Computed values

At the r2SCAN level, Rh2TlPb [Fm-3m] shows a ρ_calc of 14.05 g/cm³, a crystal binding energy relative to isolated atoms of 3.87 eV atom⁻¹ and a D(E_F) of 0.75 per eV per atom.

At the r2SCAN+rVV10 level, ScAuSi [P-6m2] shows a ρ_calc of 8.54 g/cm³, a ΔE vs. competing phases of -59 meV per atom, a crystal binding energy relative to isolated atoms of 5.09 eV atom⁻¹ and a D(E_F) of 0.12 per eV per atom.